Simulation summary

crystal	symmetry	case	functional	remark	result
atomic B adsorbed on Si-terminated MnP-type RhSi(011) (axes b < a < c)	-	-	RPBE//rev-vdW-DF2	the same calculation in rev-vdW-DF2 missed its lab check	formation energy (against BH3(g) and H2(g)) 0.29 eV
gaseous SbCl3(PH3)	-	name: trichloro(phosphine)antimony	binary-encounter-Bethe (BEB) theory on Hartree-Fock orbitals with an ωB97M-V threshold	not checked against measurements	electron-impact ionization rate coefficient (Maxwellian electrons, kT = 2 eV) 3.9e-16 m³/s; electron-impact ionization rate coefficient (Maxwellian electrons, kT = 3 eV) 3.6e-15 m³/s; electron-impact ionization rate coefficient (Maxwellian electrons, kT = 5 eV) 2.5e-14 m³/s; electron-impact ionization rate coefficient (Maxwellian electrons, kT = 10 eV) 1.3e-13 m³/s
4-atom Au cluster on Ru(0001), with a full layer of H in fcc hollows	-	most stable isomer lying flat on the surface	r2SCAN+rVV10	-	shortest Au-Au distance within the cluster 2.72 Å; shortest distance to a surface H atom 2.02 Å; net Bader charge on the cluster -0.23 e; net Hirshfeld spin moment on the cluster 0.0 μB; adhesion energy against the free cluster frozen in this shape (positive if bound) 4.55 eV
am-InGaZnO$_4$	-	O atom (bonded to 2 In and 1 Ga; 3.10 Å from the defect) at an O vacancy holding two H (charge +2; as one H on metal and a hydroxyl; the missing O was bonded to 3 In and 1 Zn; nearest metals In at 1.8 Å, Zn at 2.0 Å, In at 2.4 Å, In at 2.6 Å and Ga at 3.5 Å)	r²SCAN	not checked against measurements; a learned potential made the glass; includes a lasting rearrangement of the glass; without the cell's charged background, about 0.2 eV higher per unit of positive charge; with the core hole its sign may differ	initial-state O 1s binding-energy shift (relative to its element's mean in the defect-free film) -0.29 eV; initial-state O 1s binding-energy shift (relative to the same atom without the defect) 0.10 eV
am-Ga$_2$O$_3$	-	O atom (bonded to 3 Ga; 3.47 Å from the defect) at an O vacancy (charge 0; the missing O was bonded to 3 Ga; nearest metals Ga at 1.6 Å, Ga at 1.6 Å, Ga at 3.0 Å, Ga at 3.1 Å and Ga at 3.8 Å)	r²SCAN	such values missed their lab check; a learned potential made the glass; the sign means little, as η is near 1	quadrupole coupling C_Q of ¹⁷O -5.36 MHz; field-gradient asymmetry η 1
bare tungsten(110)	-	reaction HfCl4 → HfCl3* + Cl* at a full inhibitor layer of benzenethiol (bound by PhSH → C6H5* + S* + ½ H2; 2.0 per nm²), lateral cell area: 1.48 nm²	r2SCAN+rVV10	not checked against measurements	transition-state energy (relative to the separated reactants) -1.17 eV; activation barrier (from the adsorbed state) 0.14 eV; shift of the transition-state energy by the inhibitor (inhibited less uninhibited surface, each at its best site) 1.85 eV; reaction energy (from the separated reactants to the adsorbed products) -1.29 eV
cubic Cu	#225	free-standing (111) slab, 0.62 nm thick,, 3 layers of atoms, upper face decorated with ordered nitrogen adatoms (9 nm⁻²), J ∥ [1$\bar{2}$1], T = 300 K	RPBE on rescaled r2SCAN geometries	not checked against measurements	ballistic conductance per width 6.24 G₀/nm; ballistic conductance per cross-sectional area 0.760 ×10¹⁵ S/m²; ratio to the bulk's ballistic conductance per area 0.708; ratio to the bulk's conductivity (at the same constant relaxation time) 0.350; ratio to the clean film's ballistic conductance (along the same crystal direction) 0.680
orthorhombic Al$_2$Ti	#65	no deviation from stoichiometry, axial ratio b/a greater than 1	RPBE + transition-state theory with r2SCAN vibrations	the same calculation in r2SCAN missed its lab check on diffusion in compounds; a lower path may exist	Arrhenius activation energy at 300 °C of the net-transport (not tracer) diffusivity of Al (along a) 2.57 eV; log10 of the net-transport (not tracer) diffusivity of Al in cm²/s at 100 °C (along a) -36.2; log10 of the net-transport (not tracer) diffusivity of Al in cm²/s at 300 °C (along a) -24.1; log10 of the net-transport (not tracer) diffusivity of Al in cm²/s at 400 °C (along a) -20.7
dissociative ionization of gaseous ZrCl$_4$(CO) into ZrCl$_3$(CO) + Cl⁺ + 2 e⁻ by electron impact	-	-	B2GP-PLYP-D3(BJ)//ωB97X-D3(BJ)	not checked against measurements	thermochemical threshold energy at 0 K 17.45 eV
gas-phase reaction CH3N(CH3)CH2CHNCH3 → CH3NCHCH2 + N(CH3)2	-	-	a collision-limit estimate on r2SCAN-D4//PBE0-D3(BJ) with Lindemann falloff	not checked against measurements	log10 of an upper bound on the rate constant in s⁻¹ (300 °C, in 100 Pa of N2) -1.2
non-crystalline In-Ga oxide of metal composition In:Ga = 2:1	-	hydroxyl's O at interstitial H (charge -1; with two electrons trapped on metals)	r2SCAN ΔSCF	a learned potential made the glass; without the cell's charged background, about 0.2 eV higher per unit of positive charge; some sites may ionize in a larger cell; some sites aren't minima in HSE06; some sites include a lasting rearrangement of the glass; most sites are probably less stable than at charge +1	core-level O 1s binding-energy shift (relative to its element's mean in the defect-free film, mean over 8 sites) 1.18 eV; core-level O 1s binding-energy shift (relative to its element's mean in the defect-free film, lowest of 8 sites) 0.23 eV; core-level O 1s binding-energy shift (relative to its element's mean in the defect-free film, highest of 8 sites) 2.07 eV
silicon dangling bond with two Si neighbors and one O neighbor, near the interface of a HfO$_2$/SiO$_2$ bilayer on Si(001)	-	0.6 Å into the Si from interface 1, the upper (001) face of Si against SiO2, total charge 0, reaction: Si-H + HCl → Si-Cl + H2	r2SCAN + transition-state theory with a kT/h prefactor	one path at one site in one model; the products have a lower arrangement; not checked against measurements	log10 of the zero-point-corrected reverse rate per second (at 125 °C) -12.4; log10 of the zero-point-corrected reverse rate per second (at 400 °C) -1.8
the aqueous cleavage of the Si-C bond of Si(OSiH3)3-CH3 (a cluster model of a low-k organosilicate) by two HF	-	3 further explicit waters, etchant at 1 mol/L, its parts already together, associative path	ωB97M-V/SMD//B3LYP-D4	this method missed its lab check	Gibbs energy barrier at 25 °C (largest rise from the reactants or any minimum reached first) 177.0 kJ/mol; log10 of the Eyring rate per bond in s⁻¹ (25 °C, 1 mol/L of preassociated etchant) -18.2
silicon (100) surface, 2×1 dimer reconstruction, with one hydrogen atom on each dimer atom	-	reaction Si-H* + HfI4 → Si-I* + HfHI3, 1.18 nm² supercell, gas pressure 10 Pa	transition-state theory on HSE06-D3(BJ)//r2SCAN+rVV10	not checked against measurements	Arrhenius activation energy of desorption of the gaseous product (250 °C) 1.21 eV; log10 of the rate constant of desorption of the gaseous product in s⁻¹ (250 °C) 6.5
4H-SiC	-	complex of the H interstitial and B on the Si site, lowest-energy configuration for each charge state	HSE06	a charge isn't stable at this strain; not checked against measurements	transition level above the valence band top at -2% biaxial strain in the (001) plane (0/-1) 2.996 eV
Ir	Fm-3m	I migration by the interstitial mechanism, on the way I takes a site of Ir and pushes that atom out	r2SCAN+rVV10 on rescaled r2SCAN geometries	not checked against measurements; the small cell strains the interstitial, raising its energy; the small cell strains the saddle, raising its energy	migration barrier for diffusion in three dimensions (without zero-point energy) 1.74 eV; migration barrier for diffusion in three dimensions (with zero-point energy from r2SCAN) 1.73 eV
SF$_3$ + F⁻ channel of DEA to gaseous SF$_4$	-	-	CCSD(T)//ωB97X-D3(BJ)	not checked against measurements	thermochemical threshold energy at 0 K 0.73 eV
Si$_3$N$_4$	-	PKA on the N sublattice, β-Si$_3$N$_4$ type, PKA site: off 3-fold axes, CN = 3 (Si), cell: 182 atoms, 0 K, PKA direction: [-0.17 0.03 0.14 1], angle to a PKA→neighbor bond vector = 56°, impact parameter b = 1.4 Å for Si at 1.0 Å along the recoil direction, E$_{PKA}$ = 20.6 eV, one trajectory	r2SCAN molecular dynamics	-	distance of the struck atom from its site (at 26.14 fs) 3.05 Å; distance of the struck atom from its site (at 39.57 fs) 3.83 Å; distance of the struck atom from its site (at 59.74 fs) 4.60 Å; distance of the struck atom from its site (at 87.72 fs) 4.78 Å; distance of the struck atom from its site (at 129.63 fs) 4.71 Å; distance of the struck atom from its site (at 195.42 fs) 4.17 Å
tetragonal CuAl$_2$	#140	Fe on the Cu site	r²SCAN	not checked against measurements; it's magnetic in only some functionals	formation energy relative to that of Fe's most stable site (extreme Cu-rich limit, where a native defect costs no energy) 0.01 eV; formation energy relative to that of Fe's most stable site (extreme Al-rich limit, where a native defect costs no energy) 0.00 eV; formation energy relative to that of Fe's most stable site (chemical potentials midway between their two extremes) 0.00 eV
isolated neutral S–I diatomic system	-	ΔE = E$_{pair}$ − ΣE_atom, lowest electronic state identified	scalar-relativistic ωB97M-V	not checked against measurements	interaction energy (0.6 Å apart) 918.4 eV; interaction energy (0.7 Å apart) 553.5 eV; interaction energy (0.8 Å apart) 346.5 eV; interaction energy (0.9 Å apart) 227.9 eV; interaction energy (1 Å apart) 154.1 eV; interaction energy (1.1 Å apart) 105.4 eV
gas-phase DEA reaction IrO$_2$F + e⁻ → IrO$_2$⁻ + F	-	-	B2GP-PLYP-D3(BJ)//ωB97X-D3(BJ)	not checked against measurements	thermochemical threshold energy at 0 K 0.69 eV
N$_2$ adsorbed on the NiSi (010) facet terminated by nickel and silicon (b axis shortest, c axis longest)	-	-	rev-vdW-DF2	this method missed its lab check on binding energies	harmonic free energy of adsorption at 10 Pa (200 °C) 0.74 eV; harmonic free energy of adsorption at 10 Pa (300 °C) 0.95 eV; harmonic free energy of adsorption at 10 Pa (400 °C) 1.16 eV
amorphous indium gallium zinc oxide with an atomic ratio of In:Ga:Zn = 10:1:1	-	In atom (bonded to 4 O; to 5 O without the defect; 2.14 Å from the defect) at an O vacancy holding one H (charge -1; as H on metal; the missing O was bonded to 3 In; nearest metals Ga at 1.6 Å, In at 2.1 Å, In at 2.1 Å, In at 2.2 Å and In at 3.9 Å)	r²SCAN	not checked against measurements; a learned potential made the glass; it may ionize in a larger cell; metals trap two of the electrons, and in HSE06 such forms are almost never as stable as charge +1; without the cell's charged background, about 0.2 eV higher per unit of positive charge; with the core hole its sign may differ	initial-state In 1s binding-energy shift (relative to its element's mean in the defect-free film) 0.74 eV; initial-state In 1s binding-energy shift (relative to the same atom without the defect) 0.36 eV
amorphous indium gallium zinc oxide with an atomic ratio of In:Ga:Zn = 3:2:1	-	O atom (bonded to 3 In and 1 Zn at 2.09 to 2.22 Å), defect-free quenched configuration #1	HSE06 on r2SCAN geometries	such values missed their lab check; a learned potential made the glass	quadrupole coupling C_Q of ¹⁷O 3.83 MHz